Simulation summary

| crystal | system | method | remark | Mo 3d5/2 binding energy (referenced to the Fermi level, calibrated to one measured line) [eV] | molybdenum 3d5/2 core-electron binding energy shift (ΔCEBE) from the same level in the substrate [eV] |
|---|---|---|---|---|---|
| (110) surface of molybdenum with a 2×1 superstructure of oxygen in threefold hollows at half-monolayer coverage | surface Mo atom (bonded to 2 O and 10 Mo, and to N of the adsorbate; 0.9 Å below the adsorbate-free surface's top heavy atom) beside reacted Hf(NEt2)4 (split into C12H30HfN3 (on O) and C4H10N (on Mo)), coverage 0.55 per nm² | RPBE ΔSCF on r2SCAN+rVV10 geometries | its lab check passed, but had no case like this; other products may be lower | 228.27 | 0.38 |